Simulation summary

Task: estimate the r²SCAN result for Ca₂LaSi₆ (space group #191).
Answer: formation energy -0.45 eV/atom

Task: estimate the r2SCAN+rVV10 result for InSbBr₆ (space group #5).
Answer: formation energy -0.82 eV/atom

Q: What does r²SCAN give for NbVPd₄ (space group #12)?
A: The formation energy is -0.37 eV/atom.

Task: estimate the r²SCAN result for PdCu₄Ag (space group #65).
Answer: formation energy -0.01 eV/atom

Q: What does r2SCAN+rVV10 give for Tl₃PrY₂Se₆ (space group #12)?
A: The formation energy is -1.59 eV/atom.

Task: estimate the r2SCAN+U result for Mg₃₀MnVO₃₂ (space group #123).
Answer: formation energy -2.98 eV/atom

Q: What does r²SCAN give for Fe₁₄GaSi (space group #123)?
A: The formation energy is -0.04 eV/atom.

Q: What does r²SCAN give for LaNbAsO (space group #129)?
A: The formation energy is -2.13 eV/atom.